DFT results

## TlHClF (Ima2)
DFT (r2SCAN) results
atomic volume: 20.9 Å³ per atom